With r²SCAN+rVV10 + transition-state theory with a kT/h prefactor, we obtain for oxygen vacancy near the a-HfO$_{2}$/a-InGaZn$_{4}$O$_{7}$ interface (0.6 Å into the amorphous InGaZn4O7 from interface 1, total charge 0, reaction: the O vacancy + H2 → 2 H on its cations) (remark: one path at one site in one model; the H2 is bound to the site; the products have a lower arrangement; not checked against measurements) a log10(k$_{rev}$/s⁻¹) with zero-point energy correction at 125 °C of -3.5 and a log10(k$_{rev}$/s⁻¹) with zero-point energy correction at 400 °C of 3.4.
Calculations on an O_3≡Si• defect near the SiO$_{2}$/Si(001) interface (model 3) (3.6 Å into the amorphous SiO2 from interface 2, total charge 0, reaction: Si• + NH3 → Si-NH2 + H) with HSE06 + transition-state theory with a kT/h prefactor (remark: one path at one site in one model; the bonds that change differ from those named; the products have a lower arrangement; not checked against measurements) yield a log10(k$_{rev}$/s⁻¹) with zero-point energy correction at 125 °C of 7.6 and a log10(k$_{rev}$/s⁻¹) with zero-point energy correction at 400 °C of 10.0.
With HISS + transition-state theory with a kT/h prefactor, we obtain for a Si dangling bond (backed by three Si, a centre of the Pb family) near the interface of Si$_{2}$N$_{2}$O on (001) silicon (0.8 Å into the Si from interface 1, total charge +1, reaction: Si-H → bare Si + H in a nearby bond) (remark: one path at one site in one model; the same calculation in HSE06 missed its lab check) a log10(k$_{rev}$/s⁻¹) with zero-point energy correction at 125 °C of 1.2 and a log10(k$_{rev}$/s⁻¹) with zero-point energy correction at 400 °C of 6.2.
Calculations on a C dangling bond back-bonded to three Si atoms near the interface of SiO$_{2}$ on the polar (0001) and (000-1) faces of 4H-SiC (0.8 Å into the 4H-SiC from interface 2, the C face, (000-1), of 4H-SiC against SiO2, total charge 0, reaction: C-F + H2O → C-OH + HF) with r²SCAN + transition-state theory with a kT/h prefactor (remark: one path at one site in one model; an end point may not be fully relaxed; not checked against measurements) yield a log10(k$_{rev}$/s⁻¹) with zero-point energy correction at 125 °C of -36.0 and a log10(k$_{rev}$/s⁻¹) with zero-point energy correction at 400 °C of -15.8.
Calculations on an O vacancy near the interface of amorphous HfO2 on amorphous InGaZnO4 (0.0 Å into the amorphous HfO2 from interface 1, total charge +2, reaction: H in the O vacancy + H on a nearby anion → the vacancy + H2) with HSE06 + transition-state theory with a kT/h prefactor (remark: one path at one site in one model; may include a change elsewhere in the stack; the products have a lower arrangement; not checked against measurements) yield a log10(k$_{rev}$/s⁻¹) with zero-point energy correction at 125 °C of 4.8 and a log10(k$_{rev}$/s⁻¹) with zero-point energy correction at 400 °C of 8.4.
With HSE06 + transition-state theory with a kT/h prefactor, we obtain for an N dangling bond bonded to two Si, close to the interface of Si$_{3}$N$_{4}$ on (001) Si (0.0 Å into the Si from interface 2, total charge +1, reaction: among the atoms of N-H + H in a bond of the channel, a step that breaks Si-H and Si-H and forms Si-Si and N-H) (remark: one path at one site in one model; a more direct path may be much lower; this method missed its lab check) a log10(k$_{rev}$/s⁻¹) with zero-point energy correction at 125 °C of -13.9 and a log10(k$_{rev}$/s⁻¹) with zero-point energy correction at 400 °C of -2.7.
With r²SCAN+rVV10 + transition-state theory with a kT/h prefactor, we obtain for a near-interface Si dangling bond backed by three O, SiO$_{2}$ on Si$_{0.75}$Ge$_{0.25}$(001) strained to Si (3.6 Å into the amorphous SiO2 from interface 2, total charge 0, reaction: Si-H + HF → Si-F + H2) (remark: one path at one site in one model; the products have a lower arrangement; not checked against measurements) a log10(k$_{rev}$/s⁻¹) with zero-point energy correction at 125 °C of -20.1 and a log10(k$_{rev}$/s⁻¹) with zero-point energy correction at 400 °C of -6.4.
With HSE06 + transition-state theory with a kT/h prefactor, we obtain for oxygen vacancy near the a-Al$_{2}$O$_{3}$/a-InGaZn$_{4}$O$_{7}$ interface (1.4 Å into the amorphous InGaZn4O7 from interface 2, total charge 0, reaction: the O vacancy + H2 → 2 H on its cations) (remark: one path at one site in one model; not checked against measurements) a log10(k$_{rev}$/s⁻¹) with zero-point energy correction at 125 °C of -2.9 and a log10(k$_{rev}$/s⁻¹) with zero-point energy correction at 400 °C of 3.8.
Calculations on germanium dangling bond with two Ge neighbors and one O neighbor, near the interface between Ge(001) and HfO$_{2}$ (0.4 Å into the Ge from interface 2, the lower (001) face of Ge against HfO2, total charge +1, reaction: Ge-H + H on an anion → bare Ge + H2) with HISS + transition-state theory with a kT/h prefactor (remark: one path at one site in one model; the bonds that change differ from those named; may include a change elsewhere in the stack; the end differs between HSE06 and r2SCAN; not checked against measurements) yield a log10(k$_{rev}$/s⁻¹) with zero-point energy correction at 125 °C of 8.9 and a log10(k$_{rev}$/s⁻¹) with zero-point energy correction at 400 °C of 10.7.
Calculations on a Ga dangling bond with two Sb and one O back-bond near the Al$_{2}$O$_{3}$/Ga-terminated GaSb(001) interface (0.2 Å into the GaSb from interface 1, the upper cation-terminated (001) face of GaSb against Al2O3, total charge 0, reaction: Ga• + H2 → Ga-H + H) with r²SCAN + transition-state theory with a kT/h prefactor (remark: one path at one site in one model; the released atom ends up bonded, not free; the products have a lower arrangement; not checked against measurements) yield a log10(k$_{rev}$/s⁻¹) with zero-point energy correction at 125 °C of 3.8 and a log10(k$_{rev}$/s⁻¹) with zero-point energy correction at 400 °C of 7.8.
Calculations on a Si dangling bond (backed by one Ge, one O and one Si) near the interface of HfO$_{2}$/SiO$_{2}$ on Si$_{0.75}$Ge$_{0.25}$(001) strained to Si (0.6 Å into the Si0.75Ge0.25 from interface 1, the upper (001) face of Si0.75Ge0.25 against SiO2, total charge 0, reaction: Si-F + H2O → Si-OH + HF) with HISS + transition-state theory with a kT/h prefactor (remark: one path at one site in one model; more than one step, with one saddle converged; not checked against measurements) yield a log10(k$_{rev}$/s⁻¹) with zero-point energy correction at 125 °C of -5.9 and a log10(k$_{rev}$/s⁻¹) with zero-point energy correction at 400 °C of 2.0.
With HISS + transition-state theory with a kT/h prefactor, we obtain for an O vacancy close to the interface between Al$_{2}$O$_{3}$ and the cation-terminated (001) surface of In$_{0.5}$Ga$_{0.5}$As (0.1 Å into the In0.5Ga0.5As from interface 1, the upper cation-terminated (001) face of In0.5Ga0.5As against Al2O3, total charge +2, reaction: H in the O vacancy + H on a nearby anion → the vacancy + H2) (remark: one path at one site in one model; the products have a lower arrangement; not checked against measurements) a log10(k$_{rev}$/s⁻¹) with zero-point energy correction at 125 °C of 10.4 and a log10(k$_{rev}$/s⁻¹) with zero-point energy correction at 400 °C of 11.6.
Calculations on an N vacancy near the interface of Si3N4 on the polar faces of GaN (3.9 Å into the GaN from interface 1, the Ga face, (0001), of GaN against Si3N4, total charge +2, reaction: H in the N vacancy → the vacancy + H on a nearby anion) with r²SCAN + transition-state theory with a kT/h prefactor (remark: one path at one site in one model; a higher saddle may be missing; the products have a lower arrangement; not checked against measurements) yield a log10(k$_{rev}$/s⁻¹) with zero-point energy correction at 125 °C of 2.5 and a log10(k$_{rev}$/s⁻¹) with zero-point energy correction at 400 °C of 7.0.
With r²SCAN + transition-state theory with a kT/h prefactor, we obtain for a near-interface C dangling bond with three Si back-bonds at Al$_{2}$O$_{3}$/4H-SiC(0001) (1.0 Å into the 4H-SiC from interface 2, the C face, (000-1), of 4H-SiC against Al2O3, total charge 0, reaction: C-H → bare C + H in a nearby bond) (remark: one path at one site in one model; the products have a lower arrangement; the same calculation in HSE06 missed its lab check) a log10(k$_{rev}$/s⁻¹) with zero-point energy correction at 125 °C of -2.7 and a log10(k$_{rev}$/s⁻¹) with zero-point energy correction at 400 °C of 3.9.
Calculations on a Ga dangling bond (backed by three N) near the interface of Al2O3 on Al0.25Ga0.75N(0001) (0.9 Å into the Al0.25Ga0.75N from interface 1, the Ga face, (0001), of Al0.25Ga0.75N against Al2O3, total charge 0, reaction: Ga-H + HF → Ga-F + H2) with HSE06 + transition-state theory with a kT/h prefactor (remark: one path at one site in one model; an end point may not be fully relaxed; the products have a lower arrangement; not checked against measurements) yield a log10(k$_{rev}$/s⁻¹) with zero-point energy correction at 125 °C of 2.1 and a log10(k$_{rev}$/s⁻¹) with zero-point energy correction at 400 °C of 6.8.
With r²SCAN + transition-state theory with a kT/h prefactor, we obtain for a missing oxygen atom near the interface of o-Hf$_{0.5}$Zr$_{0.5}$O$_{2}$(100) on a-SiO$_{2}$ (5.0 Å into the amorphous SiO2 from interface 1, total charge 0, reaction: Si-Si + H2O → Si-OH + H-Si) (remark: one path at one site in one model; may include a change elsewhere in the stack; the products have a lower arrangement; not checked against measurements) a log10(k$_{rev}$/s⁻¹) with zero-point energy correction at 125 °C of -19.4 and a log10(k$_{rev}$/s⁻¹) with zero-point energy correction at 400 °C of -6.0.
Calculations on an O vacancy defect near the interface of an amorphous Al$_{2}$O$_{3}$ film with a β-Ga$_{2}$O$_{3}$(-201) substrate (0.7 Å into the amorphous Al2O3 from interface 2, total charge 0, reaction: the O vacancy + H2 → 2 H on its cations) with r²SCAN+rVV10 + transition-state theory with a kT/h prefactor (remark: one path at one site in one model; not checked against measurements) yield a log10(k$_{rev}$/s⁻¹) with zero-point energy correction at 125 °C of -8.1 and a log10(k$_{rev}$/s⁻¹) with zero-point energy correction at 400 °C of 0.7.
Calculations on a regular Si-Ge bond near the interface of SiO2 on Ge(001) (0.2 Å into the amorphous SiO2 from interface 2, total charge 0, reaction: Si-Ge + H2 → Si-H + H-Ge) with r²SCAN + transition-state theory with a kT/h prefactor (remark: one path at one site in one model; not checked against measurements) yield a log10(k$_{rev}$/s⁻¹) with zero-point energy correction at 125 °C of -1.9 and a log10(k$_{rev}$/s⁻¹) with zero-point energy correction at 400 °C of 4.4.
With HSE06 + transition-state theory with a kT/h prefactor, we obtain for an O vacancy near the interface of amorphous HfO2 on amorphous In3GaZn2O8 (1.2 Å into the amorphous HfO2 from interface 2, total charge +1, reaction: H in the O vacancy → the vacancy + H on a nearby anion) (remark: one path at one site in one model; the products have a lower arrangement; not checked against measurements) a log10(k$_{rev}$/s⁻¹) with zero-point energy correction at 125 °C of 9.2 and a log10(k$_{rev}$/s⁻¹) with zero-point energy correction at 400 °C of 11.0.
Calculations on oxygen vacancy near the a-HfO$_{2}$/a-SiO$_{2}$ interface (1.2 Å into the amorphous HfO2 from interface 1, total charge 0, reaction: the O vacancy + H2 → 2 H on its cations) with r²SCAN+rVV10 + transition-state theory with a kT/h prefactor (remark: one path at one site in one model; the H2 is bound to the site; not checked against measurements) yield a log10(k$_{rev}$/s⁻¹) with zero-point energy correction at 125 °C of -9.9 and a log10(k$_{rev}$/s⁻¹) with zero-point energy correction at 400 °C of -0.4.
With HSE06 + transition-state theory with a kT/h prefactor, we obtain for silicon dangling bond with two Si neighbors and one O neighbor, near the interface between Si(001) and Al$_{2}$O$_{3}$ (0.6 Å into the Si from interface 2, the lower (001) face of Si against Al2O3, total charge +1, reaction: Si-H + H on an anion → bare Si + H2) (remark: one path at one site in one model; this method missed its lab check) a log10(k$_{rev}$/s⁻¹) with zero-point energy correction at 125 °C of 8.6 and a log10(k$_{rev}$/s⁻¹) with zero-point energy correction at 400 °C of 10.6.
With RPBE + transition-state theory with a kT/h prefactor, we obtain for a Si dangling bond (backed by three Si, a model of the Pb1 centre) near the interface of Si4O5N2 on Si(001) (1.0 Å into the Si from interface 2, total charge 0, reaction: Si• + H2O → Si-OH + H) (remark: one path at one site in one model; the bonds that change differ from those named; the released atom ends up bonded, not free; not checked against measurements) a log10(k$_{rev}$/s⁻¹) with zero-point energy correction at 125 °C of 9.1 and a log10(k$_{rev}$/s⁻¹) with zero-point energy correction at 400 °C of 10.9.
Calculations on regular Hf-O bond near the a-HfO$_{2}$/a-Al$_{2}$O$_{3}$ interface (1.3 Å into the amorphous HfO2 from interface 1, total charge 0, reaction: Hf-O + H2 → Hf-H + H-O) with HISS + transition-state theory with a kT/h prefactor (remark: one path at one site in one model; the bonds that change differ from those named; not checked against measurements) yield a log10(k$_{rev}$/s⁻¹) with zero-point energy correction at 125 °C of 2.2 and a log10(k$_{rev}$/s⁻¹) with zero-point energy correction at 400 °C of 6.8.
Calculations on a regular O atom near the interface of amorphous HfO2 on amorphous InGa3Zn2O8 (5.5 Å into the amorphous HfO2 from interface 2, total charge +1, reaction: O-H → H on another O, sought towards the channel's middle) with HSE06 + transition-state theory with a kT/h prefactor (remark: one path at one site in one model; not checked against measurements) yield a log10(k$_{rev}$/s⁻¹) with zero-point energy correction at 125 °C of 4.2 and a log10(k$_{rev}$/s⁻¹) with zero-point energy correction at 400 °C of 8.0.